First-principles data

Task: estimate the B3LYP-D4/C-PCM result for the second transition state in the aqueous cleavage of the Ge-Ge bond of Ge(GeH3)3-GeH3 (a cluster model of germanium) by HF2⁻ (3 further explicit waters, etchant at 1 mol/L, direct path with no adduct; at this point: 2 H transfers).
Answer: length of the Ge–Ge bond to the leaving group 3.841 Å and modulus of the imaginary frequency ω<sub>i</sub> 1210 cm-1

Q: What does DFT-r2SCAN give for an O atom (bonded to 2 In and 1 Ga at 1.84 to 2.16 Å) in amorphous In-Ga-Zn oxide (In:Ga:Zn = 3:1:1) (defect-free, quenched sample 4) (remark: such values missed their lab check; a learned potential made the glass)?
A: The nuclear quadrupole coupling constant C_Q of ¹⁷O is 4.79 MHz and the EFG tensor asymmetry is 0.61.